Computed values

Ru(C6H6)(CHD)-based thermal ALD of Ru on a Ru(10-11) substrate with HCOOH as the counter-reactant, doses: 10 Pa for 2 s then 100 Pa for 10 s, with 5 s purges, chd: 1,3-cyclohexadiene by a mean-field microkinetic model on r²SCAN+rVV10//rev-vdW-DF2 (worse than guessing on published processes) (remark: this model missed its lab check; the model has no sink for the precursor's carbon, so any that stays limits growth; self-limited growth) → net growth per cycle of ruthenium at a deposition temperature of 400 °C 1.9 atoms/nm²